Calculated properties

Crystal & Symmetry & Theory & Calculated band gap [eV] & experimental value \\
\hline
Ga$_{2}$ZnSiN$_{4}$ & No. 121 & HSE06 hybrid DFT & 3.95 & - \\
trimagnesium diphosphide & No. 164 & GW (G0W0@r2SCAN) & 2.27 & Mg3P2 (Ia-3): band gap 1.6 eV (approximate value) \\
AuBaSF & No. 138 & r2SCAN+rVV10 & 1.88 & - \\
basic lanthanum carbonate & No. 19 & HSE06 hybrid DFT & 7.29 & - \\